W$_2$Mo$_2$S$_7$Se (Cm, No. 8), Sb$_\text{W}$ (site 2 of 2), substituted fraction x = 1/4; vdW-DF-cx (remark: doubtful: it includes the strain energy of another functional's geometry); substitution energy: 5.58 eV
Ga2Al3As3Sb2 (P1), neutral Al-on-Ga antisite (next to 3 As and 1 Sb), 30-atom cell; DFT (PBE); mean radial displacement of the defect's first coordination shell (positive outward): -0.008 Å; maximum host-atom displacement: 0.013 Å
Ga$_2$AlNP$_2$ (Imm2, No. 44), (100)-oriented surface, 3.6 Å thick; PBE0@PBE; EA: 3.48 eV
TiVSi$_4$ (F222, No. 22), (110)-oriented surface, 4.1 Å thick; DFT (PBE); mean NN distance: 2.496 Å; height difference between the highest and lowest nuclei in the film: 2.349 Å; minimum interatomic distance: 2.444 Å